| formula | space group | case | functional | remark | surface energy γ [J m⁻²] |
|---|---|---|---|---|---|
| monoclinic Hf20Zn19N40 | Cm | (111)-oriented surface | DFT (r2SCAN) | may be polar | 1.66 |
| K2Zr3Pd9P7 | P-6 | (12-31) surface | r2SCAN+rVV10 | - | 1.28 |
| NdGaCl4 | I41/amd | (100) surface | r2SCAN+rVV10 | - | 0.25 |
| Zn2SnSiAs4 | I-42m | (102) surface | r2SCAN+rVV10 | - | 0.84 |